We ran r2SCAN meta-GGA on an interstitial F atom (F_{i}) in Mo (lowest-energy structure on the migration pathway) (remark: the same calculation in PBEsol missed its lab check) and found that its relaxation volume is 11.9 Å³.

When a Ga atom (bonded to 4 O; 3.06 Å from the defect) at an O vacancy holding one H (charge -1; as H on metal; the missing O was bonded to 1 In and 2 Zn; nearest metals Zn at 1.9 Å, Zn at 1.9 Å, In at 2.5 Å, Zn at 3.0 Å and Ga at 3.1 Å) in amorphous 1:1:4 indium-gallium-zinc oxide is calculated with HSE06 on r2SCAN geometries (remark: such values missed their lab check; a learned potential made the glass; metals trap two of the electrons, and in HSE06 such forms are almost never as stable as charge +1; includes a lasting rearrangement of the glass), the quadrupole coupling C_Q of ⁷¹Ga is 22.7 MHz.

We ran TASK on r2SCAN geometries on P63mc 4H-SiC with 6.25% Sb occupancy of the C sublattice (3.0×10²¹ cm⁻³) (ordered array of neutral impurities on hexagonal (h) sites, 4 nearest-neighbor Si, pure host's r2SCAN lattice, local symmetry 3m, spin-orbit coupling neglected) (remark: not checked against measurements; another form is close in energy, and other methods may prefer it; the valence band edge is ill-defined) and found that its calculated mean energy of the second-lowest majority-spin impurity band in the gap (above the valence band edge) is 1.00 eV, its calculated bottom of the second-lowest majority-spin impurity band in the gap (above the valence band edge) is -0.010 eV, its calculated top of the second-lowest majority-spin impurity band in the gap (above the valence band edge) is 1.89 eV, its filling of the second-lowest majority-spin impurity band in the gap is 100 %, its share on Sb of the second-lowest majority-spin impurity band in the gap is 43 % and its share on Sb's neighbors of the second-lowest majority-spin impurity band in the gap is 20 %.

When the loss of one H atom from adsorbed CH3C(CH)OH to the Ni/Si-terminated NiSi(111) surface, leaving CH3C(CH)O* and H* is calculated with harmonic transition-state theory on RPBE//rev-vdW-DF2, the log10 of the forward rate constant in s⁻¹ (200 °C) is 6.6, the log10 of the forward rate constant in s⁻¹ (300 °C) is 7.7, the log10 of the forward rate constant in s⁻¹ (400 °C) is 8.4 and the log10 of the backward rate constant in s⁻¹ (300 °C, per site at unit coverages) is -5.0.